cubic yttrium oxide, vanadium interstitial, in the lowest form on its migration path by DFT-PBEsol (remark: the supercell may bias an open shell's anisotropy; not checked against measurements) → lowest of the three principal elastic dipole components, charge +2, Fermi level pinned to the VBM (positive = lattice dilation) 4.5 eV, elastic dipole P_mid (intermediate eigenvalue, positive for outward expansion of the crystal), charge +2, EF = VBM 4.5 eV, P1 in the +2 charge state for EF = Ev (elastic dipole principal values ordered P1 ≥ P2 ≥ P3, positive for dilatation of the crystal) 11.7 eV
interstitial H defect in the near-interface region of an amorphous SiO2/monolayer MoS2 stack, 7.7 Å into the amorphous SiO2 from interface 2, bonded to 1 O at charge +1, bonded to 1 Si at charge -1 by r2SCAN+rVV10 (remark: one site in one model; one charge is only metastable; the same calculation in HSE06 missed its lab check) → ε(+1/0) − E_VBM (monolayer MoS2) 2.36 eV
a-In-Zn-O (cation ratio In:Zn = 1:1), O atom (neighbours In at 2.07 Å (which has 5 O), In at 2.21 Å (6 O), In at 2.26 Å (6 O), In at 2.51 Å (5 O); 2.67 Å from the defect) at an O vacancy (charge 0; the missing O was bonded to 4 In; nearest metals In at 1.4 Å, In at 2.0 Å, In at 2.4 Å, In at 2.5 Å and Zn at 3.3 Å), 1 eV broadening, energy scale calibrated to ZnO's measured peak by r2SCAN with half a core hole (remark: such values missed their lab check; a learned potential made the glass) → oxygen K-edge photoabsorption onset (defined by σ reaching 0.25 Mb) 530.60 eV, O K-edge XAS centroid (528–548 eV) 538.21 eV, O K-edge XANES peak energy (peak 1 of 3) 532.8 eV, O K-edge NEXAFS peak energy (2nd peak out of 3) 537.9 eV, energy of the 3rd of 3 absorption maxima at the oxygen K edge 544.3 eV
the reaction MoCl5* → MoCl4* + Cl* on Mo(321) precovered with 5.4 Si per nm², 1.11 nm² cell by RPBE//rev-vdW-DF2 → TS energy vs. gas-phase reactant -2.39 eV
α-cristobalite SiO2(101) with 4.9 NH2 per nm², etch step (*O)SiF3 + H2O(g) → *OH + SiF3(OH)(g) (H2O breaking the last Si-O back bond; once the site has reacted with 2 HF), 1.63 nm² cell by HSE06-D3(BJ)//r2SCAN+rVV10 (remark: r2SCAN+rVV10 missed its lab check on barriers; the surface is metastable, as it has a lower form) → E_act (adsorbed reactants → TS) 1.28 eV, ΔE‡ measured from the separated reactants 0.78 eV, backward barrier from the surface-bound products 1.04 eV, overall activation energy (maximum energy rise from any state to any later state, desorption included) 1.28 eV
4H-silicon carbide, P_Si-C_Si associate, on the quasi-cubic site of Si and the quasi-cubic site of Si, net spin 1 μB at charge 0 and 0 μB at charge -1 by hybrid DFT (HSE06) (remark: one charge is never the lowest (negative U)) → (0/-1) level relative to the valence band maximum 2.94 eV, (0/-1) level's depth below the conduction band minimum 0.20 eV
a-Ga-Zn-O (cation ratio Ga:Zn = 1:1), O atom (bonded to 1 Ga and 2 Zn; 2.47 Å from the defect) at an O vacancy holding one H (charge -1; as H on metal; the missing O was bonded to 2 Ga and 2 Zn; nearest metals Ga at 1.1 Å, Ga at 1.7 Å, Zn at 2.3 Å, Zn at 2.4 Å and Zn at 3.5 Å) by HSE06 on r2SCAN geometries (remark: such values missed their lab check; a learned potential made the glass; metals trap two of the electrons) → ¹⁷O quadrupolar coupling constant C_Q 4.56 MHz
non-polar orthorhombic (Pbcn) HfO2 with Y on 9.38% of the cation sites and V on 9.38% of the cation sites, stress-free, one quasi-random Hf26Y3V3O64 cell by HSE06 on r2SCAN+rVV10 geometries (remark: not checked against measurements) → relative energy with respect to the ferroelectric Pca2_1 phase -10.2 meV per formula unit